Simulation summary

* CdMg2S4Zn [P-42m, No. 111]: DFT (LDA) formation energy -1.1 eV per atom
* As4Ga5N [I-4, No. 82]: MACE-MPA-0 (machine-learned potential) formation energy -0.3 eV per atom
* AlRh4TiZn2 [P4/mmm, No. 123]: DFT-r2SCAN formation energy -0.9 eV per atom
* PtGe3Se4Te4 [Cm]: r2SCAN-L (remark: doubtful: it includes the strain energy of another functional's geometry) formation energy -0.1 eV per atom